Computed values

compound & space group & case & method & remark & m$_{e}$* [m_0] \\
\hline
C8 Ge1 Si7 & P3m1, trigonal & - & r2SCAN & - & 0.36 \\
fluorite ZrO$_{2}$ & - & P = 1.5 GPa & PBEsol & - & 0.79 \\
BaPbTi2O6 & I4mm & - & optB86b-vdW & doubtful & 0.88 \\
ZrSSe & - & sheet & MS2 & doubtful: the k-points may have missed a band edge, or a crossing of bands & 0.84 \\
Cl6 K3 P1 & Fm$\bar{3}$m, cubic & - & PBEsol & - & 0.60 \\
In3AlN4 & Cm & +1.5% biaxial strain in the (001) plane & PBEsol & - & 0.06 \\
Cd2 Se1 Te2 Zn1 & P3m1, trigonal & biaxial ε$_{∥}$ = +0.75%, (0001) plane & PBE & - & 0.06 \\
SnSi4C5 & I-4m2 & - & LDA & - & 0.30 \\
O6 Si2 Sn1 & C2, monoclinic & biaxial ε$_{∥}$ = -0.75%, (001) plane & PBEsol & - & 0.56 \\
S1 Se1 W1 & P$\bar{3}$m1, trigonal & uniaxial ε_[11$\bar{2}$0] = +2%, ε$_{⊥}$ = 0 & LDA & doubtful & 0.53 \\
Mg1 O1 & Fm$\bar{3}$m, cubic & under uniaxial strain of +1.5% in the [111] direction & PBE & - & 0.34 \\
Al2 La1 O6 Y1 & R32, rhombohedral & biaxial ε$_{∥}$ = -1.6%, (0001) plane & PBE & - & 1.19 \\
Al2 As5 B2 Ga1 & Imm2, orthorhombic & under uniaxial strain of -2% in the [100] direction & PBEsol & doubtful: the gap is so narrow that the bands may be inverted & 0.36 \\
Au1 Cu3 O2 & R$\bar{3}$m, rhombohedral & - & PBEsol & - & 0.69 \\
Cd1 Ge1 O7 Si1 Sn1 & P1, triclinic & under uniaxial strain of +2.4% in the [010] direction & r2SCAN & - & 0.32 \\
Ge1 Mg1 O2 & P4mm, tetragonal & - & rev-vdW-DF2 & - & 0.73 \\